PET-OMat-S (machine-learned potential) gives a (10-11)-oriented ilmenite-type sodium manganese trichloride surface (10.8 Å film) a surface formation energy of 0.20 J/m2.